DFT results

crystal, space group, case, theory, result
CuGaBTe4, I-4, -3% uniaxial strain along [001], DFT (PBE), DOS near E_F (about ±0.2 eV) 0.418 states/eV per atom; ΔE vs. the undeformed cell 3.321 meV atom⁻¹; uniaxial normal stress (compression negative) -1.253 GPa
NaSn2As2, R-3m, +1% biaxial strain in the (0001) plane, DFT (PBEsol), DOS near E_F (about ±0.2 eV) 0.339 states/eV per atom; ΔE vs. the undeformed cell 1.653 meV atom⁻¹; avg. in-plane stress (+ = tension) 0.979 GPa
LaRhGe3, I4mm, on the lattice of LaRhSi3, rSCAN, DOS near E_F (about ±0.2 eV) 0.292 states/eV per atom
PdAg2ZnAl4, Amm2, +1.6% biaxial strain in the (010) plane, DFT (PBEsol), DOS near E_F (about ±0.2 eV) 0.267 states/eV per atom; avg. in-plane stress (+ = tension) 2.396 GPa
Al1 Fe6 N2 P1, I4̄2m, -, DFT (PBEsol), DOS near E_F (about ±0.2 eV) 0.655 states/eV per atom; near-E_F spin polarization 13.64 %; highest spin magnetic moment among all atomic sites 1.384 μ_B
Co5 Ni1 Pd2, P3m1, "(0001) plane strained biaxially by +3%, remaining dimensions unchanged", DFT-LDA, DOS near E_F (about ±0.2 eV) 1.075 states/eV per atom; near-E_F spin polarization -56.95 %; highest spin magnetic moment among all atomic sites 1.724 μ_B; ΔE vs. the undeformed cell 34.32 meV atom⁻¹; avg. in-plane stress (+ = tension) 14.95 GPa
O3 Pb1 Ru1, Pm3̄m, -, revTPSS, DOS near E_F (about ±0.2 eV) 0.406 states/eV per atom; near-E_F spin polarization -23.76 %; highest spin magnetic moment among all atomic sites 1.213 μ_B
S5 Sb1 Ta1, I4mm, -, optB86b-vdW, DOS near E_F (about ±0.2 eV) 0.436 states/eV per atom
Hf3 N2 S3, P6̄2m, -, DFT (PBE), DOS near E_F (about ±0.2 eV) 0.179 states/eV per atom
Se1 Te1 Zn2, R3̄m, -, DFT (PBEsol), DOS near E_F (about ±0.2 eV) 0.313 states/eV per atom; ⟨v_F⟩ 6.365 10⁵ m/s
Ge2 Ru2 Th1, I4/mmm, -, AM05, DOS near E_F (about ±0.2 eV) 0.486 states/eV per atom
NiAs-type molybdenum mononitride, -, -, r2SCAN+rVV10, DOS near E_F (about ±0.2 eV) 0.453 states/eV per atom; ⟨v_F⟩ 7.178 10⁵ m/s
WMoN2, Pmm2, +0.75% uniaxial strain along [100], vdW-DF-cx, DOS near E_F (about ±0.2 eV) 0.523 states/eV per atom; ⟨v_F⟩ 5.487 10⁵ m/s; ΔE vs. the undeformed cell 1.036 meV atom⁻¹; uniaxial normal stress (compression negative) 4.151 GPa
CoIr2NiAl4, I4mm, -, optB88-vdW, DOS near E_F (about ±0.2 eV) 0.376 states/eV per atom
PbSnAs2, R3m, on the lattice of PbGeAs2, PBE+D3(BJ), DOS near E_F (about ±0.2 eV) 0.225 states/eV per atom; ⟨v_F⟩ 3.895 10⁵ m/s
I1 P1 W1, P6̄m2, -, DFT-LDA, DOS near E_F (about ±0.2 eV) 0.512 states/eV per atom